Lu₂AgHg [Fm3̄m]; r2SCAN+rVV10; formation energy from the elements: -0.4 eV per atom
La₃Sn₄ [Cmcm]; r2SCAN+rVV10; formation energy from the elements: -0.9 eV per atom
CaLa₂CoO₆ [R3̄]; r2SCAN+U; formation energy from the elements: -2.9 eV per atom
SrCaNi(PO₄)₂ [P1̄]; r2SCAN+U; formation energy from the elements: -2.8 eV per atom
HfCuGa [P6₃/mmc]; DFT-r2SCAN; formation energy from the elements: -0.4 eV per atom
VS (vanadium monosulfide) [P6₃/mmc]; DFT-r2SCAN; formation energy from the elements: -1.3 eV per atom; vs measured: formation enthalpy = -188 kJ/mol (B8, 298 K)
KSc₃Se₄ [R3̄m]; DFT-r2SCAN; formation energy from the elements: -1.8 eV per atom
Ga₂Se₅ [C2/m]; rev-vdW-DF2; formation energy from the elements: -0.4 eV per atom